Simulation summary

crystal & space group & system & theory & remark & result \\
\hline
2H-WS2 (P63/mmc) with V on 3.12% of the W sites (5.7×10²⁰ cm⁻³) & - & bulk layered crystal, periodic array of neutral dopants, at the undoped r2SCAN+rVV10 lattice, no spin-orbit coupling & TASK on r²SCAN+rVV10 geometries & not checked against measurements & Fermi level below the valence band edge (undoped host with as many holes in jellium) 0.371 eV \\
bromellite (BeO) & - & Ag on the Be site, Δμi = 0 for all elements, relative to the elemental phases & r²SCAN with HSE06 band edges & not converged with the cell's size; not checked against measurements & formation energy with Fermi level in mid gap 8.03 eV; most stable charge with Fermi level in mid gap -1 e \\
transition state of the gas-phase protolysis Co(EtCp)2 + HCl → Co(EtCp)Cl + EtCpH & - & doublet path, step 2 of 2; EtCpH: 1-ethylcyclopentadiene & ωB97X-D3(BJ) & - & H-C distance (bond that the reaction forms) 1.11 Å; H-C Mayer bond order (bond that the reaction forms) 0.84 \\
interstitial-type F defect in an electrode/dielectric/electrode stack of Ru(0001) and amorphous Al2O3 & - & at a depth of 3.5 Å into the electrode from interface 2, 10.5×10¹³ cm⁻² & GGA-PBEsol & one site in one model; only its sign was checked against measurements & shift of the electron barrier (positive if the effective work function rises) -0.06 eV \\
single oxygen vacancy flanked by 2 N that substitute for 2 O, near the interface of amorphous HfO2 on amorphous In3GaZn2O8 & - & at a depth of 0.5 Å in amorphous In3GaZn2O8 from interface 1 & HISS & one site in one model; shallow levels aren't counted; involves a charge at which two N have bonded as N2 or its anion; the defect moves or rebonds away from this site & stable charge with the Fermi level at the VBM of amorphous In3GaZn2O8 6 e \\
single rhodium adatom at the B-type step edge, with its triangular microfacet, on palladium (111) & - & - & r²SCAN+rVV10 & this method missed its lab check on barriers; the adatom is metastable, as it's lower once it enters or rearranges the surface; the slab's magnetism may be an artefact & hopping barrier on the upper terrace 0.064 eV; hopping barrier along the step's foot 0.437 eV; barrier for descending the step by a hop, from its upper edge 0.711 eV; Ehrlich-Schwoebel barrier by a hop (descent saddle less terrace saddle) 0.647 eV; barrier for descending the step by exchange, from its upper edge 0.085 eV; Ehrlich-Schwoebel barrier by exchange (descent saddle less terrace saddle) 0.021 eV \\
layered hexagonal (held flat) Al0.75Sc0.25N with C on 4.17% of the anion sites and O on 4.17% of the anion sites & - & stress-free, one quasi-random Al36Sc12C2N44O2 cell & r²SCAN+rVV10 & - & effective coordination number of Al 4.4; mean bond length of Al 1.959 Å; effective coordination number of Sc 4.9; mean bond length of Sc 2.112 Å; effective coordination number of N 4.5; mean bond length of N 1.988 Å \\
polar orthorhombic HfO2 & Pca2_1 & H-Ti pair (H_i–Ti_Hf), charge +2, spin 1/2, about C1 symmetry, nucleus: Ti with 7 O at 1.89 to 2.43 Å and 1 H at 2.33 Å, part of the defect, 2.07 Å from the atom with the most spin & r²SCAN on HSE06 geometries & the electron may be partly the host's own & net spin on the atom (in its Voronoi cell) -0.038 electrons \\
SiH2I2* → SiH2I* + I* on Br-precovered, Si-terminated tetragonal WSi2(112) (6.4 Br/nm²) & - & A = 1.24 nm² & harmonic transition-state theory on RPBE//rev-vdW-DF2 & the surface itself rearranges; the layer rearranges into a higher form than its reference, and a lower one may exist; the layer has a lower arrangement that the search missed & log10 of the backward rate constant in s⁻¹ (300 °C, per site at unit coverages) 1.8 \\
As dangling-bond site (back-bonded to one As, one Ga and one In) with the As replaced by Se, near the Al2O3/As-terminated In0.5Ga0.5As(001) interface & - & 1.3 Å inside In0.5Ga0.5As from interface 2, where its bottom As-terminated (001) surface meets Al2O3 & HSE & one site in one model; not checked against measurements & passivation reaction energy (negative if exothermic) exchanging atoms with trigonal Se and grey As (Fermi level at mid-gap of In0.5Ga0.5As) -0.85 eV \\
AlAs & - & vacancy-O pair (Va_Al–O_As), charge -2, atom: As with 3 Al at 2.40 to 2.41 Å, 2.2 Å from the defect & PBEsol ΔSCF on r²SCAN geometries & such values missed their lab check; one k-point can split like atoms by about 0.3 eV & core-level As 3d binding-energy shift (relative to the perfect crystal) -1.36 eV \\
HfZrO4 & Pc & S on the O site, O site, CN = 2 Hf + 1 Zr, ⟨d⟩ = 2.11 Å, M = 0 μB (q = +2) and 1 μB (q = +1), metastable geometry for q = +1 & HISS & a lower electronic state was found; one charge is never the lowest (negative U); such values missed their lab check & vertical emission energy if radiative (electron capture at charge +2) 0.44 eV \\